Computed values

According to r2SCAN, the Cu-F complex (substitutional Cu and off-center substitutional F on two Ru sites) in Ru (P6<sub>3</sub>/mmc) (separated by 3.19 Å, their lattice sites by 2.65 Å, no host atom adjacent to both, 3 Ru around F, 96-site supercell) has a relaxation volume difference ΔΩ_rel (pair minus sum of isolated defects) of -0.1 Å3, a maximum host-atom displacement of 0.06 Å, a Bader charge on Cu of 0.05 e, a closest Cu-Ru contact of 2.64 Å, a displacement of Cu from the ideal lattice site of 0.03 Å and a Bader charge on F of -0.68 e.

According to r2SCAN, the Co_Cu-O_i pair in copper (Fm-3m) (separated by 1.91 Å, 4 host atoms adjacent to both, 5 Cu around O, 108-site supercell) has a relaxation volume difference ΔΩ_rel (pair minus sum of isolated defects) of -0.7 Å3, a maximum host-atom displacement of 0.18 Å, a Bader charge on Co of 0.35 e, a closest Co-Cu contact of 2.46 Å, a displacement of Co from the ideal lattice site of 0.15 Å and a Bader charge on O of -1.14 e.